Simulation summary

We ran PBEsol on Pb5Ge4Si3 in #156 and found that its average volume per atom is 28.1 Å³ per atom.
When wurtzite GaSb in #186 is calculated with PBEsol, the average volume per atom is 28.5 Å³ per atom.